Simulation summary

Se [R-3] was studied in r2SCAN+D3, where its E$_{form}$ equals 0.03 eV per atom. Experiment gives Se (amorphous) a formation enthalpy of 1.2 kcal/mol (298 K, glassy).
PbEu$_{3}$Se$_{4}$ (lead europium selenide) [Pmmm, orthorhombic] was studied in r2SCAN+rVV10, where its ρ$_{calc}$ equals 7.11 g/cm^3, its ΔE vs. competing phases equals 12 meV per atom, its cohesive energy (E$_{coh}$) equals 4.56 eV per atom and its density of states at the Fermi energy equals 0.12 per eV per atom.
Within HSE, Li$_{7}$N$_{2}$F [C2, monoclinic] is found to have a computed band-gap energy of 2.02 eV.
Within G₀W₀@r2SCAN, Cs$_{2}$Ti$_{2}$O$_{5}$ (cesium titanium oxide) [R32, rhombohedral] is found to have a computed direct–fundamental quasiparticle gap difference (G₀W₀, electron–hole interaction neglected) of 0.06 eV.
MoMn$_{2}$B$_{4}$ (molybdenum manganese boride) [Immm, orthorhombic] was studied in GGA-PBE, where its V/N equals 8.5 Å³ per atom.
ordered Hg$_{0.5}$Cd$_{0.5}$Te [Cmmm, orthorhombic] was studied in r2SCAN+rVV10, where its V/N equals 36.6 Å³ per atom.
Within r²SCAN, NaLiCoS$_{2}$ (sodium lithium cobalt sulfide) [P2$_{1}$/c, monoclinic] is found to have a ρ$_{calc}$ of 2.84 g/cm^3, a ΔE vs. competing phases of -27 meV per atom and a cohesive energy (E$_{coh}$) of 3.74 eV per atom.
Within r²SCAN, NaCuZrS$_{3}$ (sodium copper zirconium sulfide) [Pnma, orthorhombic] is found to have a ρ$_{calc}$ of 3.87 g/cm^3, a ΔE vs. competing phases of -17 meV per atom and a cohesive energy (E$_{coh}$) of 4.67 eV per atom.
Within r²SCAN, intermetallic BaZn$_{2}$Al$_{2}$ [I4/mmm, tetragonal] is found to have an E$_{form}$ of -0.28 eV per atom.
Within PBE0, TlLu(CO3)2 [C2/c] is found to have a V/N of 13.3 Å³ per atom.
Within GGA-PBE, vacancy-ordered double perovskite Cs$_{2}$PtI$_{6}$ is found to have a ρ$_{calc}$ of 4.98 g/cm^3, a ΔE vs. competing phases of -49 meV per atom and a cohesive energy (E$_{coh}$) of 2.48 eV per atom.
Cs$_{2}$VMoF$_{6}$ (cesium vanadium molybdenum fluoride) [P-3m1, trigonal] was studied in r2SCAN+U (remark: the magnetic order is undecided), where its largest local moment equals 2.24 Bohr magnetons, its saturation magnetization equals 0.30 T and its energetic preference for ferromagnetism over the lowest-lying alternative ordering equals 0.0 meV per magnetic atom.